DFT results

zinc-blende ZnSe (space group F-43m), Ge on Zn's site, charge 0; r²SCAN (remark: such values missed their lab check, which had only other elements); initial-state Se 3d core-level binding-energy shift relative to the perfect crystal, averaged over 4 atoms 2.7 Å from the defect center -0.10 eV; initial-state Zn 2p core-level binding-energy shift relative to the perfect crystal, averaged over 11 atoms 4.1 Å from the defect center 0.01 eV; initial-state Se 3d core-level binding-energy shift relative to the perfect crystal, averaged over 4 atoms 4.7 Å from the defect center 0.02 eV